Ba4TiIr2O12 in R-3m
functional: r²SCAN
ρ: 7.52 g/cm^3
energy above the lowest-energy combination of other phases: -5 meV per atom
atomisation energy per atom: 5.53 eV per atom